YZrN₂ (R3̄m, No. 166), substitutional Hf on the Zr site (HfZr), 1 in 7; HSE06; substitutional energy: 0.0 eV
Ca₃VN₃ (Cmcm, No. 63), substitutional Cd on the vanadium site (Cd_V), 1 in 4; LDA; calculated energy gap between occupied and unoccupied states: 0.099 eV
VTiSi₄ (110) surface (F222, No. 22), 8.1 Å film; rMS-RPBEl; calculated bandgap energy: 0.0 eV
FePt₂Au (112̄0) surface (R3̄m, No. 166), 4.1 Å film; HSE12s; WF: 4.6 eV
RuNi₄ (110) surface (I4/m, No. 87), 4.0 Å film; r2SCAN+rVV10; WF: 4.7 eV
Sc₄FeCo₃ (I4/mmm, No. 139); r²SCAN; calculated bandgap energy: 0.0 eV
Pt₂Al (Fm3̄m, No. 225); SCAN+rVV10; DOS within ~0.4 eV of EF: 0.294 states/eV per atom
LaIrAl2 (Cmcm), (001) surface, 11.0 Å film; PBEsol; DOS within ~0.2 eV of EF: 0.591 states/eV per atom
ScVFe4 (F-43m); PBEsol (remark: doubtful); DOS within ~0.4 eV of EF: 1.176 states/eV per atom; spin polarization near EF: -17.48 %; largest on-site spin moment: 1.678 Bohr magnetons
ordered InP₀.₆₂₅As₀.₂₅Sb₀.₁₂₅ (Amm2, No. 38), neutral vacancy on the P sublattice (VP) (site 1 of 2), 32-atom cell, from the pure elements; r2SCAN+rVV10 (remark: doubtful); formation enthalpy: 2.7 eV
MgRuNiAl (110) surface (F4̄3m, No. 216), 12.6 Å film; HSE12; WF: 4.4 eV
tolovkite (IrSbS); MS2; directionally averaged hole effective mass (harmonic mean): 0.469 mₑ
ordered PuSe₀.₂₅S₀.₇₅ (Pm3̄m, No. 221); HSEsol; largest on-site spin moment: 5.026 Bohr magnetons
Hf₅Mo₅Ge₆ (P321, No. 150); vdW-DF; DOS within ~0.4 eV of EF: 0.678 states/eV per atom
purple plague (AuAl₂), (311) face, 12.7 Å film; PBEsol; surface energy: 1.6 J m-2
Bi₂O₂Se (100) surface (C2/c, No. 15), 12.4 Å film; r2SCAN+D4; ionization potential (IP): 4.6 eV; vs observed: Bi2O2Se (I4/mmm): ionisation energy = 5.1 eV (n-type, valence band level)
Pd₅CuSn₂ (Pbam, No. 55), neutral vacancy on the Pd sublattice (VPd) (site 3 of 3), 32-atom cell, from the pure elements; r²SCAN; formation enthalpy: 1.3 eV
CaZr₅N₆, film with its surfaces parallel to the (010) planes, about 15 Å thick ({110} on the underlying cubic axes), with As for the outermost N; MS-B86bl; WF: 4.3 eV
WSSe (Pmma), sheet, 1 layer; r2SCAN+D3(BJ); cleaving energy: 0.5 J m-2
TiMo₆ (100) surface (Fmmm, No. 69), 4.7 Å film; LDA (remark: doubtful: it includes the strain energy of another functional's geometry); surface energy: 3.5 J m-2
TaWGe₂Si₂ (P4/mmm, No. 123); LDA (remark: doubtful: it includes the strain energy of another functional's geometry); formation enthalpy: -0.3 eV/atom
A15 Mo₃Sn (Pm3̄n, No. 223), substitutional Ir on the Sn site (IrSn), 1 in 8; optB88-vdW; DOS within ~0.4 eV of EF: 0.641 states/eV per atom
Cs₂MoOBr₅ (100) surface (I4mm, No. 107), 3.7 Å film; HSE06; mean nearest-neighbor separation: 2.612 angstrom; vertical distance between the film's topmost and bottommost nuclei: 3.639 angstrom; separation of the closest pair of atoms: 1.654 angstrom
chalcopyrite CuBSe2 (I-42d); HSE06; calculated widest gap in the density of states around EF: 2.395 eV; calculated energy gap between occupied and unoccupied states: 2.395 eV
LaAuBi (P6₃/mmc, No. 194); r2SCAN+rVV10; calculated energy gap between occupied and unoccupied states: 0.000 eV
MgLa₂Y (100) surface (C2/m, No. 12), 5.2 Å film; r²SCAN; mean nearest-neighbor separation: 3.317 angstrom; vertical distance between the film's topmost and bottommost nuclei: 2.771 angstrom; separation of the closest pair of atoms: 3.250 angstrom
Y₂IrNi (100) surface (P2₁/m, No. 11), 5.2 Å film; r²SCAN; WF: 2.8 eV
open-framework Si (Si24), substitutional W (WSi) (site 2 of 3), 1 in 36; LDA (remark: doubtful: it includes the strain energy of another functional's geometry); substitutional energy: 4.1 eV
CuTa2O6 (Imm2), Nb substituting for Ta, 1 in 8; WC; M_tot per cell: 1.901 Bohr magnetons; largest on-site spin moment: 0.503 Bohr magnetons
AlPS₂Se₂ (P222, No. 16), neutral vacancy on the Al sublattice (VAl) (next to 4 S), 24-atom cell, from the pure elements; MACE-MPA-0 (machine-learned potential) (remark: doubtful: it includes the strain energy of another functional's geometry); formation enthalpy: 4.6 eV
MgHf₂In₃ (Cmmm, No. 65); BEEF-vdW (remark: doubtful: it includes the strain energy of another functional's geometry); formation enthalpy: -0.1 eV/atom
FeCo₂Ni (110) surface (P4mm, No. 99), 3.5 Å film; PBEsol+DMFT; calculated bandgap energy: 0.0 eV